DFT results

We ran rev-vdW-DF2 on an isolated sheet of PbSe (space group No. 63) (3 monolayers) and found that its mean distance to the nearest neighbour is 2.832 Å, its height between the outermost atoms is 14.88 Å and its mean spacing of the layers is 6.016 Å.
We ran LDA on a (111) film of Cr (about 7 Å thick) and found that its work function is 4.5 eV.
When an isolated sheet of Mo3SeS2Te3 is calculated with Stillinger-Weber (force field) (remark: doubtful: the cell and its end members may not have kept one structure), the energy of mixing from MoSeTe and MoSTe as such sheets is -0.176 meV/atom.
When the neutral lithium interstitial in cubic WO3 (32-atom simulation cell) is calculated with PBEsol (remark: doubtful), the net spin moment of the cell is 0.079 μB and the largest spin moment on one atom is 0.010 μB.
We ran HSE06@PBE on ordered Ba0.5Sr0.5FI (010) (space group No. 11) (9.1 Å thick) and found that its computed smallest direct gap is 5.179 eV.
When a neutral vacant oxygen site (site 1 of 2) in ordered InGa0.5Al0.5O3 (space group No. 146) (40 atoms per supercell, pure elements as reference) is calculated with PBEsol, the formation energy is 4.6 eV.
When WSSe (space group No. 8) is calculated with rev-vdW-DF2, the volume is 19 Å³/atom.
We ran SevenNet-l3i5 (machine-learned potential) on TiTaO4 (010) (space group No. 65) (6.8 Å thick) and found that its surface energy is 0.5 J/m2.
We ran PBE+D3(BJ) on an isolated sheet of GaS (space group No. 160) (3 monolayers) and found that its cleavage energy is 0.3 J/m2.
We ran r2SCAN on Ru2LaP2 (101) (space group No. 139) (3.8 Å thick) and found that its work function is 4.4 eV.
We ran PBE on the (110) surface of Rb2SiF6 (space group Fm-3m) (6.1 Å film) and found that its electron affinity is 1.5 eV.
When ordered In0.2Ga0.8Sb (space group No. 8) is calculated with PBE0, the computed widest gap near the Fermi level is 1.262 eV and the computed gap between filled and empty levels is 1.262 eV.
We ran r2SCAN on a neutral vacant scandium site in ordered Sc0.5In0.5N (space group No. 123) (32-atom simulation cell) (remark: doubtful: the moment doesn't fit the electron count, so bands are partly filled on this k-mesh) and found that its net spin moment of the cell is 2.84 μB and its largest spin moment on one atom is 0.296 μB.
When SnGe4C (11-20) (space group No. 156) (3.9 Å thick) is calculated with PET-OMat-S (machine-learned potential), the surface energy is 0.3 J/m2.
We ran SCAN on hexagonal TaB2 and found that its density of states within about 0.4 eV of the Fermi level is 0.313 states/eV per atom.
When a neutral vacant cadmium site in ordered Zn0.5Cd0.5Te (space group No. 122) (32 atoms per supercell, pure elements as reference) is calculated with PBEsol (remark: doubtful), the formation energy is 2.3 eV.
When SnHfS4 (space group No. 164) is calculated with rev-vdW-DF2, the computed widest gap near the Fermi level is 0.914 eV and the computed gap between filled and empty levels is 0.914 eV.
We ran r2SCAN on phosphorus at the nitrogen position in ZrN (space group No. 194) (doped with 12.5% phosphorus) and found that its density of states within about 0.4 eV of the Fermi level is 0.269 states/eV per atom.
When an isolated sheet of CdI2-type SnSe2 (4 monolayers) is calculated with LDA, the ionization energy is 6.0 eV.
We ran PBE+D3(BJ) on LaTe3 (space group No. 63) and found that its volume is 31 Å³/atom.
We ran vdW-DF-cx on an isolated sheet of CdCl2 (space group No. 166) (thickness 1 layer) and found that its ionization energy is 7.9 eV.
When ordered InBr0.75Cl0.25 (space group No. 8) is calculated with revTPSS, the mean electron effective mass is 0.24 m_e.
We ran LDA on a thin film exposing the (110) face of HgTe (ca. 7 Å thick) and found that its electron affinity is 4.1 eV.
We ran PBE on a neutral vacant zinc site (next to 2 S and 2 Se) in ordered ZnS0.75Se0.25 (space group No. 38) (48 atoms per supercell, pure elements as reference) (remark: doubtful) and found that its formation energy is 3.5 eV.